First-principles data

According to DFT (r2SCAN), the (010) surface of Sc3Ir4Al [Pmmm, orthorhombic] (outermost layer ScIr2Al, subsurface Sc2Ir2 and, on the other side, outermost layer Sc2Ir2, subsurface ScIr2Al) has an average surface energy of 2.15 J/m2 and an average tensile surface stress (τ11 + τ22)/2 of 3.4 N/m.